DFT results

SiH3SiH2 on the Rh(211) surface at a hexafluoroacetylacetonate precoverage of 1.7 nm⁻² (1.78 nm² cell, hfac: hexafluoroacetylacetonate) was studied in rev-vdW-DF2 (remark: the layer rearranges into a higher form than its reference, and a lower one may exist; an adsorbate has partly split; an adsorbed state may be short-lived; the layer has a lower arrangement that the search missed; the search may have missed a lower arrangement of the layer), where its shortest Si–Rh bond length between adsorbate and surface equals 2.29 Å, its shortest H–Rh bond length between adsorbate and surface equals 1.64 Å, its longest silicon-hydrogen bond length in the adsorbate equals 1.87 Å and its silicon–silicon bond length in the adsorbate equals 2.88 Å.